formula	system	theory	remark	core-level Zn 2p3/2 binding energy (from the vacuum level of the adsorbate-free surface, calibrated to one measured line) [eV]
bare wurtzite ZnO(10-10)	surface Zn atom (bonded to 3 O, and to Cl of the adsorbate; 0.1 Å below the adsorbate-free surface's top heavy atom; one of 2 alike) beside intact adsorbed HfCl4, coverage 0.75 per nm²	HSE06 ΔSCF on r2SCAN+rVV10 geometries	its lab check passed, but had no case like this; its calibration, in a metal, may not carry over	1027.20